DFT results

1,3-dimethylimidazol-2-ylidene adsorbed on amorphous SiO2 with 2.1 OSiMe3 and 2.1 OH per nm², coverage 0.69 per nm², intact
functional: RPBE-D3//r²SCAN+rVV10
remark: not checked against measurements; distant slab atoms move, so it may depend on the cell's size; one small patch, and a learned potential made the glass; the surface is metastable, as it has a lower form; at best metastable, as a reacted form is lower in r2SCAN+rVV10; a bond of the surface opens
adsorption energy, defined as E(adsorbate/surface) − E(surface) − E(free adsorbate): -0.72 eV

HCOOH(ads) on surface-fluorinated α-phase Al₂O₃(0001) with 15.3 bridging F per 100 Å², coverage 0.73 per nm², intact
functional: r²SCAN+rVV10
remark: not checked against measurements
adsorption energy, defined as E(adsorbate/surface) − E(surface) − E(free adsorbate): -0.28 eV